Computed values

r²SCAN gives interstitial chromium (Cr_i) in baddeleyite (ZrO2) (remark: a lower state may be missing) an unpaired-spin count for q = +5 of 1, an unpaired-spin count for q = +4 of 2, an unpaired-spin count for q = +3 of 3, an unpaired-spin count for q = +2 of 4, an unpaired-spin count for q = +1 of 3 and an unpaired-spin count for q = 0 of 2.
r2SCAN+rVV10//rev-vdW-DF2 predicts that Mo(NH)(OH)* → Mo(NH)* + OH* on the Mo/N-terminated β-Mo2N(001) surface (remark: the same calculation in rev-vdW-DF2 missed its lab check; the program warned about an electronic state) has a barrier height from the adsorbed reactant to the transition state of 1.64 eV.
PBE0-D3(BJ)//ωB97X-D3(BJ) predicts that the gas-phase dissociative ionization e⁻ + AlMe2(OCH2CF3) → AlMe(OCH2CF3) + CH3⁺ + 2 e⁻ (remark: not checked against measurements) has a thermochemical threshold E_th(0 K) of 13.40 eV.
transition-state theory on optB88-vdW//r2SCAN+rVV10 predicts that the reaction Hf(MeCp)2Me(OMe) → Hf(MeCp)2(OMe)* + Me* (Hf(MeCp)2Me(OMe) = methoxo(methyl)bis(methylcyclopentadienyl)hafnium) at a full inhibitor layer of aniline (bound by aniline → C6H6N* + ½ H2; 5.4 per nm²), less one molecule per cell, on bare Cu(111) surface (in-plane cell area 1.48 nm², pressure of the gas 10 Pa) (remark: not checked against measurements; a lower path may exist; a surface atom is drawn up, over an unknown barrier; from a constrained structure, not a true saddle; with estimated vibrations) has a log10 of the rate constant from the adsorbed state in s⁻¹ at 250 °C of -9.5.
PBE0-D3(BJ)//ωB97X-D3(BJ) gives gaseous Te(SMe)2 (name: bis(methanethiolato)tellurium) (remark: not checked against measurements) a vertical ionization energy of 8.11 eV, an adiabatic ionisation potential (AIP) of 7.76 eV, an adiabatic EA of 1.10 eV and an anion vertical detachment energy of 2.24 eV.
ωB97M-V//ωB97X-D3(BJ) predicts that gaseous MoCl(OEt)⁻ (anion of: chloro(ethoxo)molybdenum) has a spin multiplicity of the ground state of 6.
B2GP-PLYP-D3(BJ)//ωB97X-D3(BJ) predicts that the gas-phase dissociation HNEt2 → NEt2 + H (parent molecule: diethylamine) (remark: not checked against measurements) has a BDE(0 K) of 3.87 eV.
r²SCAN predicts that the Cl-decorated Σ9 [1-10] (221) symmetrical tilt GB in CsCl-type NiAl (Cl on Al sites) (boundary loaded with 1.35 solute atoms per nm²) (remark: not checked against measurements; a lower structure may exist) has a segregation energy at the most favorable site relative to the corresponding bulk NiAl site, negative if segregating of -1.73 eV.
HSE06 predicts that an oxygen interstitial (O_i) in low quartz (SiO2) (charge +1, spin 1/2, about C1 symmetry, nucleus: Si with 4 O at 1.57 to 1.78 Å, 1.78 Å from the atom with the most spin) (remark: the isotropic part lacks core polarization) has a smallest-magnitude principal value of the ²⁹Si hyperfine tensor of 10.3 MHz, a median-magnitude eigenvalue of A(²⁹Si) of 12.3 MHz and a ²⁹Si A-tensor eigenvalue of greatest magnitude of 12.7 MHz.
PBEsol (partly with r2SCAN force constants) + T-matrix and Boltzmann transport gives Se on C's site in 3C-SiC (F-43m) (charge +2, no free-carrier scattering, 1e20 defects/cm³) (remark: the same calculation in r2SCAN missed its lab check on dopants that give free carriers; the defect's scattering is probably a little low) a mean phonon relaxation rate due to defect scattering at 2 THz of 0.67 ns⁻¹, a mean phonon relaxation rate due to defect scattering at 3 THz of 5.8 ns⁻¹, a mean phonon relaxation rate due to defect scattering at 4 THz of 59 ns⁻¹, a mean phonon relaxation rate due to defect scattering at 6 THz of 160 ns⁻¹, a mean phonon relaxation rate due to defect scattering at 8 THz of 110 ns⁻¹ and a mean phonon relaxation rate due to defect scattering at 12 THz of 110 ns⁻¹.
transition-state theory on r2SCAN+rVV10 gives the reaction [C4H9S]* + ZrCl4 → Cl* + [C4H9S]ZrCl3 at a full inhibitor layer of butanethiol (bound by BuSH → C4H9S* + ½ H2; 5.6 per nm²) on bare (100) face of TiN (in-plane cell area 1.78 nm², pressure of the gas 10 Pa) (remark: not checked against measurements; in the adsorbed product the ligand only bridges to the surface; other bonds change too; the reference layer relaxed to a lower form; with estimated vibrations) an activation energy from the local Arrhenius slope for gaseous product desorption at 250 °C of 1.11 eV, a base-10 logarithm of the Arrhenius A factor for release of the gaseous product from the surface, in s⁻¹, at 250 °C of 19.8 and a common logarithm of k_des in s⁻¹ for the volatile product at 250 °C of 9.2.
rev-vdW-DF2 gives the reaction CHCCHCCCHCO* → CHCCHCCCH* + CO* on Ru(10-11) (remark: this method missed its lab check) a barrier height from the adsorbed reactant to the transition state of 1.03 eV.
HSE06 gives hcp Re (remark: not checked against measurements; the lattice has imaginary phonons at 295 K in one or more functionals) a product of bulk resistivity and electron mean free path for current along a, with constant mean free path of 7.80 ×10⁻¹⁶ Ω m², a ρ₀λ product along c (constant mean free path approximation) of 4.57 ×10⁻¹⁶ Ω m² and a direction-averaged ρ₀λ product (constant mean free path approximation) of 6.31 ×10⁻¹⁶ Ω m².
r2SCAN+rVV10 predicts that the reaction SnCl4(g) → SnCl3* + Cl* (dissociative adsorption; SnCl3 goes to the Ge atom and Cl to the Si atom) at the two atoms of one dimer (bare Si and bare Ge) on Si(001)-(2×1) with all other surface sites capped by H (slab model with a 2.36 nm² lateral cell) has a formed Sn-Ge bond length in the final state (FS) of 2.61 Å and a formed Cl-Si bond length in the final state (FS) of 2.07 Å.
ωB97M-V//ωB97X-D3(BJ) predicts that the gas-phase ion-pair formation e⁻ + SnMe3(NCO) → SnMe3⁺ + NCO⁻ + e⁻ (remark: not checked against measurements) has a thermochemical threshold E_th(0 K) of 7.00 eV.
scalar-relativistic LDA gives the O–Pd pair (neutral atoms, isolated) (lowest potential curve found, separated-atom asymptote set to zero) (remark: not checked against measurements) a V(r = 1.1 Å) of 21.99 eV, a V(r = 1.2 Å) of 10.61 eV, a V(r = 1.3 Å) of 3.714 eV, a V(r = 1.4 Å) of -0.339 eV, a V(r = 1.5 Å) of -2.601 eV and a V(r = 1.6 Å) of -3.751 eV.
ωB97M-V//ωB97X-D3(BJ) gives the gas-phase dissociative electron attachment e⁻ + InMe(Me-amd) → In(Me-amd) + CH3⁻ (Me-amd: N,N'-dimethylacetamidinato) (remark: not checked against measurements) a thermochemical threshold E_th(0 K) of 0.89 eV.
a collision-limit estimate on ωB97M-V//PBE0-D3(BJ) predicts that the gas-phase reaction GeBr2 → GeBr + Br (remark: not checked against measurements) has a maximum possible log10 k∞ at 200 °C, k∞ in s⁻¹ of -19.7, a maximum possible log10 k∞ at 300 °C, k∞ in s⁻¹ of -13.5 and a maximum possible log10 k∞ at 400 °C, k∞ in s⁻¹ of -9.2.
PBEsol on r2SCAN+rVV10 geometries gives a freestanding HfO2 membrane with (001) faces and 6 cation layers, derived from the polar oIII polymorph (Pca2_1) (polar axis c, in-plane lattice relaxed, with areas as cut, with 1 × (OH⁻ added on the positive face and H⁺ added on the negative face) per 26 Å² cell) (remark: not checked against measurements; rough, as the bare film leaves this phase) a H2O adsorption energy per pair of charges placed on the faces, relative to the clean slab (negative if exothermic) of -0.233 eV.
PBEsol + spin-orbit coupling + Boltzmann transport gives aluminum adsorption system on bcc tungsten (100) with one adsorbed atom per cell (cell cross-section parallel to the surface: 161 Å²) (remark: the same calculation in r2SCAN missed its lab check; the bare face reconstructs in this cell) a fraction of drift momentum lost in surface scattering, 1 - p (0 if specular) of 0.613, an excess resistivity × film thickness per surface, thick-film limit of 12.39 μΩ cm nm, a diffuse-scattering cross-section of a single defect of 30.6 Å² and a Δ(ρt) relative to the clean surface, per defect per nm² of 6.18 μΩ cm nm.
LAK on r2SCAN geometries predicts that an In atom (bonded to 5 O; 3.51 Å from the defect) at an O vacancy (charge 0; the missing O was bonded to 2 In and 2 Zn; nearest metals Zn at 1.6 Å, In at 1.9 Å, In at 2.2 Å, Zn at 2.4 Å and In at 3.5 Å) in amorphous InGaZnO_x (In/Ga/Zn molar ratio 2/1/1) (remark: such values missed their lab check, which had only other elements; a learned potential made the glass) has a quadrupole coupling constant C_Q of ¹¹⁵In of -181 MHz.
RPBE//rev-vdW-DF2 gives L12 Pt3Zn (Pm-3m) (remark: not checked against measurements) a ΔH_f(298 K), harmonic approximation of -0.318 eV atom⁻¹.
RPBE on r2SCAN+rVV10 geometries predicts that one Rh atom on free-standing single-layer h-BN with a one-ring hole of six atoms, mono-H-terminated at its 6 rim atoms (remark: the same calculation in r2SCAN+rVV10 missed its lab check) has a binding energy at the global-minimum site with respect to the free atom, positive if bound of 1.51 eV, an E_TS − E_free atom for penetration through the sheet of -0.79 eV, an energy change from an adatom on the pristine sheet to the most stable site of -0.92 eV and a ΔE_TS for passing through the sheet (ref. adatom on pristine sheet) of -0.20 eV.
r2SCAN-D4/SMD//B3LYP-D4 gives the reaction in which H2O2 oxidizes the Si-Si bond of the silicon model cluster SiH2(SiH3)-SiH3 in water (3 extra explicit H2O, [etchant] = 1 M, multistep oxidation, not the lowest path found) (remark: this method missed its lab check) an effective activation Gibbs energy at 25 °C (maximum rise above the lowest preceding minimum, reactants included) of 93.9 kJ/mol.